cobalt disilicide in Fm-3m, freestanding (111) thin film (t = 3.07 nm), 30 atomic layers, both faces Si-terminated and cut 0.77 Å above the next Co layer, with 8.2 F atoms/nm² adsorbed in an ordered layer on the top face, 300 K, current along [10-1], by projection on atomic spheres
functional: r²SCAN
share of the ballistic conductance (on the adsorbed F): 0.4 %
share of the ballistic conductance (layer 1 from the top, Si): 0.9 %
share of the ballistic conductance (layer 2 from the top, Co): 6.4 %
share of the ballistic conductance (layer 3 from the top, Si): 0.8 %
share of the ballistic conductance (layer 4 from the top, Si): 0.8 %
share of the ballistic conductance (layer 5 from the top, Co): 6.9 %

nickel monoaluminide in Pm-3m, isolated [111] nanowire with a diameter of 0.65 nm, made, 14 atoms per repeat, as Al7Ni7, 300 K, current along the wire, by projection on atomic spheres
functional: r²SCAN
share of the ballistic conductance (on the undercoordinated atoms): 90.0 %